With r2SCAN, we obtain for an In atom (bonded to 5 O; 3.47 Å from the defect) at interstitial H (charge +1; as a hydroxyl; nearest metals Ga at 2.4 Å, In at 2.7 Å, Ga at 2.8 Å, Zn at 2.9 Å and In at 3.5 Å) in low-density non-crystalline InGaZnO$_{4}$ (mass density 5.53 g/cm³) (remark: not checked against measurements; a learned potential made the glass; without the cell's charged background, about 0.2 eV higher per unit of positive charge; with the core hole its sign may differ) an In 1s binding energy shift in the initial-state approximation, relative to the In mean in the pristine film of 0.22 eV and an In 1s binding energy shift in the initial-state approximation, relative to the same atom without the defect of -0.04 eV.
With r2SCAN, we obtain for an In atom (bonded to 5 O; 3.75 Å from the defect) at interstitial H (charge -1; as a hydroxyl; nearest metals In at 2.6 Å, In at 2.7 Å, In at 2.9 Å, In at 2.9 Å and Ga at 3.2 Å) in amorphous In-Ga-Zn oxide (In:Ga:Zn = 3:2:1) (remark: not checked against measurements; a learned potential made the glass; it may ionize in a larger cell; metals trap two of the electrons, and in HSE06 such forms are almost never as stable as charge +1; without the cell's charged background, about 0.2 eV higher per unit of positive charge; with the core hole its sign may differ) an In 1s binding energy shift in the initial-state approximation, relative to the In mean in the pristine film of -0.16 eV and an In 1s binding energy shift in the initial-state approximation, relative to the same atom without the defect of -0.09 eV.
With r2SCAN, we obtain for an In atom (bonded to 6 O; 3.39 Å from the defect) at an O vacancy holding two H (charge 0; as two H on metals; the missing O was bonded to 4 In; nearest metals In at 2.1 Å, In at 2.1 Å, In at 2.3 Å, In at 2.5 Å and In at 3.5 Å) in amorphous ternary oxide containing indium and zinc in a mole ratio of 1 to 1 (remark: not checked against measurements; a learned potential made the glass; includes a lasting rearrangement of the glass; with the core hole its sign may differ) an In 1s binding energy shift in the initial-state approximation, relative to the In mean in the pristine film of 0.10 eV and an In 1s binding energy shift in the initial-state approximation, relative to the same atom without the defect of 0.31 eV.
Calculations on an In atom (bonded to 5 O; 3.21 Å from the defect) at an O vacancy (charge 0; the missing O was bonded to 1 In, 1 Ga and 1 Zn; nearest metals Ga at 1.5 Å, In at 1.7 Å, Zn at 2.3 Å, In at 3.2 Å and Zn at 3.4 Å) in amorphous In-Ga-Zn oxide (In:Ga:Zn = 4:2:3) with r2SCAN (remark: not checked against measurements; a learned potential made the glass; with the core hole its sign may differ) yield an In 1s binding energy shift in the initial-state approximation, relative to the In mean in the pristine film of 0.14 eV and an In 1s binding energy shift in the initial-state approximation, relative to the same atom without the defect of -0.11 eV.
Calculations on an In atom (bonded to 5 O; 3.13 Å from the defect) at an O vacancy (charge 0; the missing O was bonded to 3 In; nearest metals In at 1.9 Å, In at 2.4 Å, In at 3.1 Å, In at 3.7 Å and In at 3.8 Å) in amorphous form of In$_{2}$O$_{3}$ with r2SCAN (remark: not checked against measurements; a learned potential made the glass; the structure isn't a minimum in HSE06; it may ionize in a larger cell; includes a lasting rearrangement of the glass; with the core hole its sign may differ) yield an In 1s binding energy shift in the initial-state approximation, relative to the In mean in the pristine film of -0.06 eV and an In 1s binding energy shift in the initial-state approximation, relative to the same atom without the defect of -0.10 eV.
With r2SCAN, we obtain for an In atom (bonded to 6 O; 3.77 Å from the defect) at an O vacancy (charge +2; the missing O was bonded to 4 In; nearest metals In at 2.3 Å, In at 2.5 Å, In at 2.6 Å, In at 2.7 Å and Zn at 3.2 Å) in amorphous ternary oxide containing indium and zinc in a mole ratio of 5 to 1 (remark: not checked against measurements; a learned potential made the glass; without the cell's charged background, about 0.2 eV higher per unit of positive charge; with the core hole its sign may differ) an In 1s binding energy shift in the initial-state approximation, relative to the In mean in the pristine film of -0.11 eV and an In 1s binding energy shift in the initial-state approximation, relative to the same atom without the defect of 0.04 eV.
With r2SCAN, we obtain for an In atom (neighbours O at 2.12, 2.16, 2.22, 2.23, 2.32 and 2.40 Å; nearest metal Zn at 3.01 Å) in amorphous ternary oxide containing indium and zinc in a mole ratio of 1 to 3 (quenched, defect-free, sample ID 1) (remark: not checked against measurements; a learned potential made the glass) an In 1s binding energy shift in the initial-state approximation, relative to the In mean in the pristine film of 0.28 eV.
With r2SCAN, we obtain for an In atom (neighbours O at 2.06, 2.11, 2.12 and 2.24 Å; H at 1.81 Å; nearest metal Ga at 3.04 Å; 1.81 Å from the defect) at an O vacancy holding two H (charge +2; as one H on metal and a hydroxyl; the missing O was bonded to 3 In; nearest metals In at 1.9 Å, In at 2.1 Å, In at 2.3 Å, In at 3.1 Å and Ga at 3.3 Å) in amorphous In-Ga-Zn-O (In:Ga:Zn = 2:1:1) (remark: not checked against measurements; a learned potential made the glass; without the cell's charged background, about 0.2 eV higher per unit of positive charge; with the core hole its sign may differ) an In 1s binding energy shift in the initial-state approximation, relative to the In mean in the pristine film of 0.48 eV and an In 1s binding energy shift in the initial-state approximation, relative to the same atom without the defect of 0.44 eV.
Calculations on an In atom (neighbours O at 2.13, 2.17, 2.18, 2.23, 2.24 and 2.30 Å; nearest metal In at 3.17 Å) in amorphous In-Ga-Zn-O (In:Ga:Zn = 4:1:1) (quenched, defect-free, sample ID 2) with r2SCAN (remark: not checked against measurements; a learned potential made the glass) yield an In 1s binding energy shift in the initial-state approximation, relative to the In mean in the pristine film of 0.05 eV.
Calculations on an In atom (bonded to 5 O; 2.59 Å from the defect) at interstitial H (charge -1; as a hydroxyl; nearest metals In at 2.6 Å, In at 2.6 Å, In at 2.6 Å, In at 2.7 Å and In at 3.4 Å) in amorphous In-Ga-Zn oxide (In:Ga:Zn = 10:1:1) with r2SCAN (remark: not checked against measurements; a learned potential made the glass; it may ionize in a larger cell; metals trap two of the electrons, and in HSE06 such forms are almost never as stable as charge +1; without the cell's charged background, about 0.2 eV higher per unit of positive charge; with the core hole its sign may differ) yield an In 1s binding energy shift in the initial-state approximation, relative to the In mean in the pristine film of 0.02 eV and an In 1s binding energy shift in the initial-state approximation, relative to the same atom without the defect of 0.10 eV.
Calculations on an In atom (bonded to 4 O and 1 H; to 5 O without the defect; 2.03 Å from the defect) at interstitial H (charge -1; as H on metal; nearest metals In at 2.0 Å, In at 2.0 Å, Zn at 2.4 Å, Zn at 2.8 Å and In at 3.6 Å) in amorphous In-Ga-Zn oxide (In:Ga:Zn = 5:1:3) with r2SCAN (remark: not checked against measurements; a learned potential made the glass; usually not the lowest form at this charge; without the cell's charged background, about 0.2 eV higher per unit of positive charge; with the core hole its sign may differ) yield an In 1s binding energy shift in the initial-state approximation, relative to the In mean in the pristine film of 0.11 eV and an In 1s binding energy shift in the initial-state approximation, relative to the same atom without the defect of -0.10 eV.
Calculations on an In atom (bonded to 5 O; 2.69 Å from the defect) at interstitial H (charge -1; as H on metal; nearest metals In at 1.9 Å, In at 2.0 Å, In at 2.7 Å, Zn at 2.9 Å and In at 3.2 Å) in amorphous In-Ga-Zn-O (In:Ga:Zn = 3:1:1) with r2SCAN (remark: not checked against measurements; a learned potential made the glass; usually not the lowest form at this charge; includes a lasting rearrangement of the glass; without the cell's charged background, about 0.2 eV higher per unit of positive charge; with the core hole its sign may differ) yield an In 1s binding energy shift in the initial-state approximation, relative to the In mean in the pristine film of 0.19 eV and an In 1s binding energy shift in the initial-state approximation, relative to the same atom without the defect of 0.07 eV.
Calculations on an In atom (bonded to 5 O; 2.83 Å from the defect) at interstitial H (charge +1; as a hydroxyl; nearest metals Ga at 2.2 Å, Ga at 2.5 Å, Ga at 2.7 Å, In at 2.8 Å and Ga at 3.3 Å) in amorphous In-Ga-Zn oxide (In:Ga:Zn = 2:2:1) with r2SCAN (remark: not checked against measurements; a learned potential made the glass; without the cell's charged background, about 0.2 eV higher per unit of positive charge; with the core hole its sign may differ) yield an In 1s binding energy shift in the initial-state approximation, relative to the In mean in the pristine film of -0.21 eV and an In 1s binding energy shift in the initial-state approximation, relative to the same atom without the defect of 0.18 eV.
Calculations on an In atom (bonded to 5 O; 3.77 Å from the defect) at interstitial H (charge +1; as a hydroxyl; nearest metals Zn at 2.4 Å, In at 2.7 Å, In at 2.7 Å, Zn at 2.8 Å and In at 2.9 Å) in amorphous In-Zn oxide (In:Zn = 2:1) with r2SCAN (remark: not checked against measurements; a learned potential made the glass; includes a lasting rearrangement of the glass; without the cell's charged background, about 0.2 eV higher per unit of positive charge; with the core hole its sign may differ) yield an In 1s binding energy shift in the initial-state approximation, relative to the In mean in the pristine film of 0.47 eV and an In 1s binding energy shift in the initial-state approximation, relative to the same atom without the defect of -0.02 eV.
Calculations on an In atom (bonded to 6 O; 2.61 Å from the defect) at an O vacancy holding two H (charge +2; as one H on metal and a hydroxyl; the missing O was bonded to 1 In, 1 Ga and 2 Zn; nearest metals Zn at 1.7 Å, Ga at 2.0 Å, Zn at 2.1 Å, In at 3.0 Å and Ga at 3.4 Å) in amorphous In-Ga-Zn-O (In:Ga:Zn = 3:1:2) with r2SCAN (remark: not checked against measurements; a learned potential made the glass; includes a lasting rearrangement of the glass; without the cell's charged background, about 0.2 eV higher per unit of positive charge; with the core hole its sign may differ) yield an In 1s binding energy shift in the initial-state approximation, relative to the In mean in the pristine film of -0.07 eV and an In 1s binding energy shift in the initial-state approximation, relative to the same atom without the defect of 0.16 eV.
With r2SCAN, we obtain for an In atom (bonded to 6 O; 2.56 Å from the defect) at interstitial H (charge +1; as a hydroxyl; nearest metals In at 2.6 Å, In at 2.7 Å, In at 2.8 Å, Ga at 2.9 Å and In at 3.5 Å) in amorphous In-Ga oxide (In:Ga = 3:1) (remark: not checked against measurements; a learned potential made the glass; without the cell's charged background, about 0.2 eV higher per unit of positive charge; with the core hole its sign may differ) an In 1s binding energy shift in the initial-state approximation, relative to the In mean in the pristine film of -0.26 eV and an In 1s binding energy shift in the initial-state approximation, relative to the same atom without the defect of 0.22 eV.
Calculations on an In atom (bonded to 4 O; 3.81 Å from the defect) at an O vacancy (charge 0; the missing O was bonded to 2 Ga and 1 Zn; nearest metals Ga at 1.6 Å, Ga at 1.6 Å, Zn at 2.4 Å, Zn at 3.2 Å and Zn at 3.6 Å) in amorphous In-Ga-Zn-O (In:Ga:Zn = 1:1:2) with r2SCAN (remark: not checked against measurements; a learned potential made the glass; with the core hole its sign may differ) yield an In 1s binding energy shift in the initial-state approximation, relative to the In mean in the pristine film of -0.04 eV and an In 1s binding energy shift in the initial-state approximation, relative to the same atom without the defect of -0.11 eV.